Q: What does r2SCAN molecular dynamics give for one impact of a neutral 50 eV Ar atom on reconstructed β-Si₃N₄(0001) without any termination (incident at 75° from the normal, on a line that passes 1.55 Å from N 0.5 Å below the top and 1.64 Å from Si 0.9 Å below the top, slab at 0 K, depths below the host's highest atom, negative above it) (remark: one trajectory, not a mean)?
A: The distance from the projectile to the nearest atom at 0.8 fs is 3.57 angstrom, the distance from the projectile to the nearest atom at 5 fs is 3.44 angstrom, the distance from the projectile to the nearest atom at 9.2 fs is 3.39 angstrom, the distance from the projectile to the nearest atom at 13.4 fs is 3.34 angstrom, the distance from the projectile to the nearest atom at 17.6 fs is 3.42 angstrom and the distance from the projectile to the nearest atom at 21.7 fs is 3.35 angstrom.

Q: What does r2SCAN molecular dynamics give for one impact of a neutral 50 eV Ar atom on pristine copper (111) surface (incident at 30° from the normal, on a line that passes 0.44 Å from Cu at the top and 1.77 Å from Cu at the top, slab at 0 K, depths below the host's highest atom, negative above it) (remark: one trajectory, not a mean)?
A: The distance from the projectile to the nearest atom at 23.6 fs is 1.27 angstrom, the distance from the projectile to the nearest atom at 32.6 fs is 2.40 angstrom, the distance from the projectile to the nearest atom at 48.4 fs is 2.40 angstrom, the distance from the projectile to the nearest atom at 64.5 fs is 3.08 angstrom, the distance from the projectile to the nearest atom at 72.5 fs is 3.56 angstrom and the distance from the projectile to the nearest atom at 88.5 fs is 4.32 angstrom.

Q: What does r2SCAN molecular dynamics give for one impact of a neutral 50 eV Ar atom on Si(111), with one H on each top Si atom, after 5.2 exchanges per nm² of H for Cl (incident along the normal, aimed at a point 0.1 Å from the highest Si atom, on a line that passes 0.10 Å from H 1.5 Å above the top and 0.10 Å from Si at the top, slab at 0 K, depths below the host's highest atom, negative above it) (remark: one trajectory, not a mean)?
A: The distance from the projectile to the nearest atom at 23.6 fs is 1.69 angstrom, the distance from the projectile to the nearest atom at 31 fs is 1.74 angstrom, the distance from the projectile to the nearest atom at 148.6 fs is 2.77 angstrom, the distance from the projectile to the nearest atom at 249.8 fs is 2.86 angstrom, the distance from the projectile to the nearest atom at 311.4 fs is 3.49 angstrom and the distance from the projectile to the nearest atom at 390.6 fs is 4.02 angstrom.

Task: estimate the r2SCAN molecular dynamics result for one impact of a neutral 25 eV Ar atom on Mo(110), with half a layer of O in threefold hollows (2×1) (incident along the normal, aimed at a point 0.1 Å from the highest atom, which is O, on a line that passes 0.10 Å from O 1.1 Å above the top and 1.65 Å from Mo at the top, slab at 0 K, depths below the host's highest atom, negative above it) (remark: one trajectory, not a mean).
Answer: distance from the projectile to the nearest atom at 74.2 fs 2.84 angstrom, distance from the projectile to the nearest atom at 97.6 fs 3.12 angstrom, distance from the projectile to the nearest atom at 121.4 fs 3.47 angstrom, distance from the projectile to the nearest atom at 145 fs 3.82 angstrom and distance from the projectile to the nearest atom at 169.2 fs 3.45 angstrom